First-principles data

wurtzite AlN with Mg on 8.33% of the cation sites and Hf on 8.33% of the cation sites ((0001) film at +1% biaxial strain, one quasi-random Al40Mg4Hf4N48 cell, uniform polarization reversal through the layered hexagonal structure) was studied in r²SCAN+rVV10, where its transition-state volume per cation equals 19.62 Å3, its lattice parameter ratio c/a of the transition-state structure equals 1.379 and its calculated energy band gap (at the transition state) equals 2.3 eV.

Within r²SCAN molecular dynamics, the Sb PKA in antimony telluride (tetradymite, 140-atom cell, T = 0 K, lattice relaxed with r2SCAN+rVV10, knock-on atom with 6 Te neighbours, launched along [-0.49 -0.51 1 -0.26], 24° from pointing straight at a bonded neighbour, 1.3 Å miss distance from the Te atom 2.9 Å ahead) (remark: not checked against measurements; from the kinematics of one head-on collision with a free atom) is found to have a lowest H ion impact energy that can deliver the threshold recoil for any residual damage of 384 eV, a lowest He ion impact energy that can deliver the threshold recoil for any residual damage of 101 eV, a lowest B ion impact energy that can deliver the threshold recoil for any residual damage of 41.7 eV, a lowest F ion impact energy that can deliver the threshold recoil for any residual damage of 26.8 eV, a lowest Ar ion impact energy that can deliver the threshold recoil for any residual damage of 16.8 eV and a lowest As ion impact energy that can deliver the threshold recoil for any residual damage of 13.3 eV.

Within r²SCAN+rVV10, the band of the O-H stretch of hydrogen-bonded OH bonded to Ga and In (the lower in wavenumber of 2 such; one mode per cell) at the reacting site before the step O-H* + O-WF5* → (O)2WF4* + HF (earlier: WF6 binds at O-H and loses F as HF) on amorphous InGaZnO4 slab bearing 6.9 OH per square nanometer of surface (computational cell 1.2 nm² in area) (remark: such values missed their lab check in r2SCAN+rVV10; one small patch, and a learned potential made the glass) is found to have a harmonic vibrational wavenumber ν̃ of 3262 1/cm and a harmonic wavenumber after deuteration (H → D) of 2381 1/cm.

Within HSE06, cobalt substituting for magnesium in magnesium oxide in Fm-3m (overall spin moment 0 μB when the defect charge is +1, 1 μB when it is 0, metastable arrangement when it is 0) (remark: the spin is unsure; a lower electronic state was found) is found to have a ΔQ in the one-dimensional configuration coordinate diagram (+1/0) of 1.45 amu^½ Å and a largest single-atom relaxation between charge states +1 and 0 of 0.16 Å.

Within r²SCAN+rVV10, hydroxylated α-Al2O3(1-102), with 4.1 terminal OH and 4.1 bridging OH per nm², after adsorbing 3.3 HF per nm² (periodic surface cell, 1.22 nm² in area) (remark: from a provisional projection; the starting surface has a lower form) is found to have an average ICOHP of the F-Al bonds for added F coordinated to 1 Al of -6.30 eV and a ⟨ICOBI⟩(F–Al), added F, CN_Al = 1 of 0.45.

Within r²SCAN+rVV10, the band of the symmetric C-H stretch of CH3 bonded to N (2 modes per cell) at the reacting site after the step SiMe3(NMe2) → SiMe3* + NMe2* on bare Cu(110) (1.1 nm² cell) (remark: not checked against measurements; the product may have lower forms) is found to have an absolute IR intensity A per cell (E-field perpendicular to the surface) of 22 km/mol.

An ordered monolayer of the phosphonic acid C12H11O3P (R-PO(OH)2 → RPO3H* + ½ H2, R = biphenyl-4-yl) on clean Ta(110) (4.35 molecules per square nanometre, with 2 in the computational cell) was studied in rev-vdW-DF2 (remark: this kind of calculation missed its lab check; such changes were mostly too negative), where its work function change upon coating equals -2.51 eV.

the gas-phase protolysis IrCl3 + (CH3)3CNH2 → Ir((CH3)3CNH)Cl2 + HCl was studied in PBE0-D3(BJ)//ωB97X-D3(BJ) (remark: the same calculation in ωB97M-V missed its lab check on activation energies; strong spin-orbit coupling is left out), where its ΔH‡ (298 K, singlet path, vs. separated reactants) equals -5.7 kJ mol⁻¹.

the W adatom on pseudomorphic 2 ML Pt/Ir(111) was studied in transition-state theory on PBEsol with r²SCAN+rVV10's prefactor (remark: not checked against measurements; the added element's arrangement is assumed; the prefactor is assumed, and may be tenfold off), where its adatom-surface atom exchange rate per path at 25 °C equals 1.3e-05 s⁻¹, its adatom-surface atom exchange rate per path at 100 °C equals 0.042 s⁻¹, its adatom-surface atom exchange rate per path at 250 °C equals 430 s⁻¹ and its adatom-surface atom exchange rate per path at 400 °C equals 73000 s⁻¹.

Ru(dmbd)(CO)3* → Ru(CH3C(CH)C(CH2)CH3)(CO)3* + H* on Ru(0001) + 7.5 NH/nm² (1.59 nm² cell, dmbd: 2,3-dimethylbutadiene) was studied in harmonic transition-state theory on rev-vdW-DF2 (remark: this method missed its lab check on clean surfaces' barriers; the layer has a lower arrangement that the search missed; may be too fast, as any rise to the separated fragments isn't counted), where its log10 of the reactive sticking probability at 300 °C, assuming no blocking by the layer equals 0.0.

B–O bond cleavage in B(OH)2-OSi(OH)3 (a borosilicate glass cluster model) by OH⁻ in aqueous solution (4 extra explicit H2O, [etchant] = 1 M, associative pathway) was studied in ωB97M-V/C-PCM//B3LYP-D4 (remark: this method missed its lab check), where its ΔG‡(25 °C, largest rise from reactants or any earlier minimum) equals 44.2 kJ mol⁻¹ and its log10 of the reaction rate per bond in 1/s from the Eyring equation at 25 °C with 1 M etchant equals 5.1.

Within HSE06, a titanium–germanium defect pair (Ti_{Zr}–Ge_{Zr}) in monoclinic zirconia (charge +1, spin 1/2, about C1 symmetry, nucleus: O with 3 Zr at 2.12 to 2.22 Å and 1 Ti at 2.37 Å, 2.51 Å from the atom with the most spin) (remark: a lower, rearranged state exists) is found to have a ¹⁷O A-tensor eigenvalue of smallest magnitude of -1.87 MHz, an oxygen-17 hyperfine interaction tensor eigenvalue with the middle absolute value of -1.94 MHz, a ¹⁷O principal hyperfine coupling constant (largest in magnitude) of -12.3 MHz and a core-polarisation term of the isotropic ¹⁷O HFCC of 2.60 MHz.

Within PBE0-D3(BJ)/SMD//B3LYP-D4, the scission of the Si-N bond of Si(NH2)2(OH)-NHSiH3 (a Si3N4 model cluster) by HF2⁻ in aqueous solution (2 extra explicit H2O, [etchant] = 1 M, associative pathway) (remark: this method missed its lab check; the change with temperature is unreliable; probably overstates the barrier, as another protonated group would leave first; ωB97M-V's Si-N barriers are far below those from measured etch rates) is found to have a log10 of the reaction rate per bond in 1/s from the Eyring equation at 80 °C with 1 M etchant of 1.8.

Within r²SCAN with HSE06 band edges, nickel substituting for gallium in Ga7AlAs8 in F-43m (atomically ordered alloy, substitution at the 4a Wyckoff site, 4 neighbouring As atoms, average site–As distance 2.46 Å, atoms exchanged with the pure elements) (remark: not checked against measurements) is found to have a midgap formation energy of 1.51 eV and a most stable charge state with the Fermi level at midgap of -1 e.

Within binary-encounter-Bethe (BEB) theory on G0W0 levels//ωB97X-D3(BJ), gaseous AlHBr2 (name: dibromohydridoaluminium) (remark: not checked against measurements) is found to have an electron energy at which the ionization cross section peaks of 59 eV.

the intermediate in the aqueous cleavage of the Si-O bond of Si(OH)3-OSi(OH)3 (a cluster model of SiO2) by HF (no further explicit waters, etchant at 1 mol/L, associative path; at this point: adduct) was studied in B3LYP-D4/C-PCM, where its length of the Si–O bond to the leaving group equals 1.643 Å, its length of the new Si-F bond equals 1.673 Å and its entering group–reaction centre–leaving group bond angle equals 96 degrees.

O-doped 4H-SiC (P6₃mc, 3.0×10²¹ cm⁻³, 6.25% of Si sites substituted) (dopants: neutral and periodic, site: quasi-cubic, neighbors: 4 C, lattice: undoped r2SCAN, site symmetry: m, SOC: off) was studied in HSE06 on r²SCAN geometries (remark: not checked against measurements; the structure may be peculiar to so small a cell; another form is close in energy, and other methods may prefer it; one dopant per cell can't show mixed charge states), where its number of itinerant carriers in the host bands per dopant equals 0.00.

Within rev-vdW-DF2, solid Fe(C10H12O)(CO)3 (C10H12O has SMILES CC(=O)C=CC1=CCCC=C1) (molecular solid, P21/c, 4 f.u. per primitive cell) (remark: this method missed its lab check on differences between like compounds; probably too high, as the crystal has no thermal expansion or disorder) is found to have a solid-to-vapor entropy change at 1 bar and 298 K of 234 J/(mol K).

Within HSE06 on r²SCAN geometries, an O atom (bonded to 2 Ga and 1 Zn; 3.42 Å from the defect) at interstitial H (charge +1; as a hydroxyl; nearest metals Ga at 2.3 Å, Zn at 2.6 Å, Zn at 2.6 Å, Ga at 3.0 Å and Zn at 3.3 Å) in amorphous GaZnO_x (Ga/Zn = 2/1) (remark: such values missed their lab check; a learned potential made the glass) is found to have a C_Q (e²qQ/h) of ¹⁷O of 5.89 MHz.

An Al atom (bonded to 3 O at 1.78 to 1.86 Å and 1 Al at 2.67 Å; 1.6 Å from the defect's centre; 4.0 Å into the amorphous Al2O3 from the interface) at an O vacancy (charge -2; 5.2 Å into the amorphous Al2O3 from the interface) in a stack of amorphous Al2O3 on amorphous SiO2 was studied in r²SCAN ΔSCF on HSE06 geometries (remark: atoms' shifts narrowly missed their lab check; one small model of the interface; the frozen core made Al's shifts 12% off in test molecules), where its defect-induced shift in the Al 2p binding energy of the same atom equals -2.55 eV.

Within r²SCAN, a Zn atom (bonded to 5 O; to 4 O without the defect; 3.27 Å from the defect) at an O vacancy with one H 3.2 Å away (charge -1; as H on metal; the missing O was bonded to 1 In, 1 Ga and 2 Zn; the metals nearest to the vacant site are Ga at 1.5 Å, In at 1.9 Å, Zn at 2.2 Å, In at 3.0 Å and In at 3.6 Å) in amorphous In-Ga-Zn oxide (In:Ga:Zn = 2:1:2) (remark: such values missed their lab check; a learned potential made the glass; metals trap two of the electrons, and in HSE06 such forms are almost never as stable as charge +1; the sign means little, as η is near 1) is found to have an electric quadrupole interaction constant C_Q(⁶⁷Zn) of 18.5 MHz and an asymmetry ηQ of the quadrupole coupling tensor of 0.96.

A vacancy–magnesium defect pair (V_{Al}–Mg_{Al}) in rhombohedral lanthanum aluminate in R-3c (charge -2, atom: O with 1 O at 1.49 Å and 3 La at 2.32 to 3.21 Å, 1.6 Å from the defect) was studied in HSE06 ΔSCF on r²SCAN geometries (remark: such values missed their lab check), where its O 1s BE shift vs. pristine crystal equals 1.66 eV.

Within PBEsol ΔSCF on HSE06 geometries, an O atom (bonded to 2 Zr at 2.05 to 2.15 Å and 1 Hf at 2.21 Å; 1.5 Å from the defect's centre; 3.2 Å into the amorphous Hf0.5Zr0.5O2 from the interface) at an O vacancy (charge +2; 2.7 Å into the amorphous Hf0.5Zr0.5O2 from the interface) in a stack of amorphous Hf0.5Zr0.5O2 on an amorphous SiO2 substrate (remark: atoms' shifts narrowly missed their lab check; one small model of the interface; includes a wider rearrangement of the stack; atoms move off their sites) is found to have an O 1s binding energy shift relative to the average inside the defect-free amorphous Hf0.5Zr0.5O2 of 0.39 eV, an initial-state contribution to the O 1s core-level shift relative to the mean line position inside defect-free amorphous Hf0.5Zr0.5O2 of 0.45 eV and an O 1s final-state shift, referenced to the mean peak position in the interior of the pristine amorphous Hf0.5Zr0.5O2 of -0.06 eV.

interstitial H in amorphous In-Al-Zn oxide (In:Al:Zn = 3:1:2) (charge -1, as a hydroxyl whose O is bonded to In at 2.14 Å, Zn at 2.15 Å, In at 2.39 Å, with the next O 2.43 Å from H) was studied in r²SCAN (remark: a learned potential made the glass; this method's wavenumbers just missed their lab check), where its O-H stretching frequency in the harmonic approximation equals 3624 1/cm, its O-H bond length equals 0.973 Å and its net charge on H by Bader partitioning equals 0.58 e.